r2SCAN+rVV10 gives orthorhombic Bi4 Ca1 In1 in Cmcm, No. 63 a nearest neighbours (Bi–Bi) of 3.08 Å, a nearest neighbours (In–Bi) of 3.31 Å and a nearest neighbours (Ca–In) of 3.33 Å. DFT (r2SCAN) gives Sr2NiPt4Sb3 in P-4m2 a plasma frequency of 3.69 eV, a rms Fermi velocity of 4.67 ×10⁵ m/s, a resistivity times mean free path of 19.2 ×10⁻¹⁶ Ω m², a lowest plasma frequency of 2.40 eV, a highest plasma frequency of 4.18 eV and a resistivity times mean free path along best axis of 15.2 ×10⁻¹⁶ Ω m². r2SCAN+U gives Pb2NiPdO6 in R3 a sizes of spin moments (with spin-orbit coupling, Ni) of 1.65 μB. DFT (r2SCAN) predicts that rhombohedral Bi1 Sc2 Se1 in R-3m, No. 166 has an elastic constant (C11) of 125 GPa, an elastic constant (C12) of 36.6 GPa, an elastic constant (C13) of 54.3 GPa, an elastic constant (C33) of 121 GPa, an elastic constant (C44) of 59.2 GPa and an elastic constant (C14) of 17.2 GPa. DFT (r2SCAN) gives A15 Ti₃Hg an interband ε2 (0.5 eV) of 76, an interband ε2 (0.75 eV) of 68, an interband ε2 (1 eV) of 58, an interband ε2 (1.25 eV) of 51, an interband ε2 (1.5 eV) of 38 and an interband ε2 (2 eV) of 21. r2SCAN+rVV10 predicts that monoclinic S1 Se2 Zr1 in P2₁/m, No. 11 has a nearest neighbours (Se–S) of 2.22 Å, a nearest neighbours (Zr–S) of 2.61 Å and a nearest neighbours (Zr–Se) of 2.74 Å. DFT (r2SCAN) gives thiospinel Ni₂CoS₄ in Fd-3m, No. 227 a colour CIELAB (L*) of 75, a colour CIELAB (a*) of -2, a colour CIELAB (b*) of 1 and a colour CIELAB (C*) of 2. DFT (r2SCAN) predicts that tetragonal Cu1 Ni2 Ti2 in P4/mbm, No. 127 has a magnetic moment of 0.00 μB/atom. DFT (r2SCAN) gives tetragonal Ga2 Ir2 Mn1 Ni1 Ti2 in P-4m2, No. 115 an interband ε2 (0.5 eV) of 41, an interband ε2 (0.75 eV) of 31, an interband ε2 (1 eV) of 29, an interband ε2 (1.25 eV) of 22, an interband ε2 (1.5 eV) of 24 and an interband ε2 (2 eV) of 24. r2SCAN+rVV10 gives monoclinic Fe1 Nb2 Se10 Ta1 in Pm, No. 6 a states at Fermi level with spin-orbit coupling of 0.29 per eV per atom. r2SCAN+rVV10 gives monoclinic C₈H₁₂N₂O₈Zn in P2₁/c, No. 14 an energy above hull of 201 meV/atom, a cohesive energy of 4.63 eV/atom and a density of 1.96 g/cm³. DFT (r2SCAN) gives tetragonal As1 La1 Ni1 Rh1 Sb1 in P4/nmm, No. 129 an interband ε2 (3 eV) of 11 and an interband ε2 (5 eV) of 7.3. DFT (r2SCAN) predicts that cubic In1 Ni1 Ru1 Sc1 in F-43m, No. 216 has a states at the Fermi level per eV per atom of its element (Sc 3d) of 0.22, a states at the Fermi level per eV per atom of its element (Ni 3d) of 0.37, a states at the Fermi level per eV per atom of its element (Ru 4d) of 0.31, a states at the Fermi level per eV per atom of its element (In 5s) of 0.006 and a states at the Fermi level per eV per atom of its element (In 5p) of 0.18. DFT (r2SCAN) predicts that monoclinic C3 Nb2 Si3 Ta4 in C2/c, No. 15 has a volume of 13.8 Å³/atom. r2SCAN+rVV10 shifted to the HSE06 gap predicts that monoclinic Cd3 Cl8 Ga2 in C2/m, No. 12 has a refractive index at 589 nm (at 10° from c) of 1.97, a refractive index at 589 nm (along b) of 1.98 and a refractive index at 589 nm (nearly perpendicular to the bc plane) of 1.98. DFT (r2SCAN) gives orthorhombic Cu1 Fe2 Pd6 in Fmmm, No. 69 (remark: metallic, and in good metals electrons carry most of the heat) a bulk over shear modulus of 3.15, a longitudinal sound speed of 4.86 km/s, a transverse sound speed of 2.29 km/s, a mean sound speed of 2.58 km/s, a Debye temperature of 318 K and a minimum lattice thermal conductivity of 0.90 W/(m K).